{"compound": "gas-phase dissociation Hf(NMe2)2(NEtMe)⁻ → Hf(NMe2)(NEtMe) + NMe2⁻", "method": "ωB97M-V//ωB97X-D3(BJ)", "remark": "not checked against measurements; more diffuse functions might bind the anion more", "dissociation energy at 0 K [eV]": 3.39}